DFT results

Within vdW-DF3-opt2, chalcopyrite-type zinc germanium phosphide is found to have a formation energy of -0.2 eV per atom. Measurements on ZnGeP2 (I-42d) find a formation enthalpy of -96.7 kJ/mol.
alpha-Ta2C [P-3m1] was studied in revPBE+D3, where its formation energy equals -0.7 eV per atom. As measured, it has a formation enthalpy of -210 kJ/mol (298.15 K).
Within MS2, RbBiGeS4 [P21/c] is found to have a formation energy of -0.7 eV per atom.
antifluorite Rb2S [Fm-3m] was studied in HSE06, where its formation energy equals -1.1 eV per atom. Measurements on it find a formation enthalpy of -361 kJ/mol, or -1.25 eV/atom (298 K).